Within r²SCAN, Fe2 In1 Re1 [No. 63] (remark: with most of the surface rearranged) is found to have an elongation of the equilibrium crystal habit of 1.02 and a weighted surface energy of the Wulff shape of 0.53 J/m². Within r²SCAN, the (0001) surface of Os3Ir [P63/mmc] is found to have a WF of 5.4 eV. Within r²SCAN, Al5 Cu2 Ni3 [No. 123] is found to have a bulk modulus B0 of 160 GPa. Li2MgSiTe4 [Pmn21] was studied in HSE06, where its computed minimum direct band gap equals 2.44 eV, its computed SOC-corrected band gap equals 2.08 eV, its ρ_calc equals 3.93 g/cm3 and its energy relative to competing phases equals 3 meV per atom.